First-principles data

rev-vdW-DF2 gives Si2H6 adsorbed on Si-terminated PtSi(011) (axes b < a < c) precovered with 3.8 CH2CHCH2 per nm² (periodic surface cell of 1.58 square nanometres) a maximum Si-H bond length within the adsorbate of 1.50 angstrom and a r(Si–Si) within the adsorbate of 2.35 angstrom.